Calculated properties

We ran DFT (r2SCAN) on Ti2Cu3Si in P63/mmc and found that its density of states at the Fermi level is 0.42 per eV per atom.
We ran DFT (r2SCAN) on GaNi7Si2 in I4/mmm and found that its density of states at the Fermi level is 0.34 per eV per atom.